{"compound": "Cd5SSe3Te (11-20) surface", "space_group": "R3m", "system": "4.3-Å-thick slab", "method": "HSE06 hybrid DFT", "theoretical band-gap energy [eV]": 2.79}
{"compound": "Sr3PbCu2O4F4", "space_group": "Amm2", "method": "r2SCAN meta-GGA", "theoretical band-gap energy [eV]": 0.00}
{"compound": "AlGa3As3Sb", "space_group": "Cm", "method": "HSE06 hybrid DFT", "volume [Å3/atom]": 24.4}
{"compound": "IrSnSe (100) surface", "space_group": "P21/c", "system": "11.8-Å-thick slab", "method": "N12-SX", "theoretical band-gap energy [eV]": 0.60}